Computed values

Task: estimate the harmonic transition-state theory on r2SCAN+rVV10//rev-vdW-DF2 result for the elementary step SiH3CH3* → SiH2CH3* + H* on NiSi(111) (Ni/Si termination) precovered with 1.9 cyclopentadienyl (Cp) per nm² (1.54 nm² cell) (remark: the same calculation in rev-vdW-DF2 missed its lab check on clean surfaces' barriers; an adsorbed state may be short-lived).
Answer: log10 of the forward rate constant in s⁻¹ (200 °C) 10.6, log10 of the forward rate constant in s⁻¹ (300 °C) 10.6 and log10 of the forward rate constant in s⁻¹ (400 °C) 10.6

Q: What does harmonic transition-state theory on optB88-vdW//rev-vdW-DF2 give for SiHCl3* dissociation into SiHCl2* and Cl* on the Si-terminated (112) surface of tetragonal WSi2 with 6.4 preadsorbed Br atoms per nm² (1.24 nm² cell) (remark: the same calculation in rev-vdW-DF2 missed its lab check on clean surfaces' barriers; the surface itself rearranges; the layer has a lower arrangement that the search missed; the barrier may be too high, as the path starts above the reactants' lowest state; the layer rearranges into a higher form than its reference, and a lower one may exist)?
A: The log10 of the forward rate constant in s⁻¹ (200 °C) is -9.7, the log10 of the forward rate constant in s⁻¹ (300 °C) is -5.9 and the log10 of the forward rate constant in s⁻¹ (400 °C) is -3.3.